Computed values

YMg3Hf12C4N12 (space group R-3m); r²SCAN; bulk modulus: 245 GPa